Within DFT (PBEsol), a neutral Sb-on-P antisite (next to 5 In) in In2AlP2Sb in I4mm (30-atom cell, from the pure elements) (remark: doubtful: it includes the strain energy of another functional's geometry) is found to have a defect formation energy of -0.22 eV. a C11b Cr2Al(1 0 0) slab in I4/mmm (slab thickness = 4.4 Å) was studied in DFT (PBEsol) (remark: doubtful: the average over energy may be far from the value at the Fermi level itself, and can even change the other way), where its density of states within about 0.2 eV of the Fermi level equals 1.445 states/eV per atom. The (11-20) surface of SrCa3O4 in R-3m (5.2 Å film) was studied in DFT (PBEsol), where its ionization potential equals 3.20 eV. Within PET-OMAD-S (machine-learned potential), a Mg_Ga center (site 2 of 2) in triclinic InGa2Al3N6 in P1 (substituted fraction x = 1/4) is found to have a substitution energy of 0.99 eV. The (110) surface of CsCl-type RuSi in Pm-3m (10.2 Å film) was studied in r2SCAN meta-GGA, where its density of states within about 0.2 eV of the Fermi level equals 0.343 states/eV per atom. Within DFT-LDA, a W_Mo^× center in trigonal ordered W0.5Mo0.5SSe in P3m1 (24-atom host supercell, chemical potentials taken from the elemental phases) (remark: doubtful: it includes the strain energy of another functional's geometry) is found to have a defect formation energy of 0.26 eV. Ga4PAs2Sb in P3m1 was studied in DFT (PBE), where its lattice constant a equals 4.092 Å and its lattice constant c equals 13.51 Å. Within DFT (PBE), a (001) film of MnTe2 (about 8 Å thick, with Ti for the outermost Mn) is found to have a mean distance to the nearest neighbour of 2.686 Å, a height between the outermost atoms of 5.831 Å and a distance from a replaced site to the nearest atom of the rest of the film of 2.648 Å. Within DFT (PBE), a V_As^× center (site 2 of 5) in trigonal Ga2Al4PAs5 in P3m1 (cell size N_atoms = 36) is found to have a calculated gap between filled and empty levels of 0.000 eV. Mg substituting for Ga (next to 1 As and 3 Sb) in Ga2AlAs2Sb in P3m1 (1 in 8) was studied in HSEsol (remark: doubtful: the k-mesh, or the interpolation on it, may be too coarse), where its net spin moment of the cell equals 0.000 μB and its largest spin moment on one atom equals 0.000 μB. The (110) surface of TiVMnFe in P4mm (6.1 Å film) was studied in DFT (PBEsol) (remark: doubtful), where its surface energy equals 3.09 J/m². The (11-20) surface of Si2CGe in R3m (6.7 Å film) was studied in r2SCAN meta-GGA, where its work function equals 4.64 eV.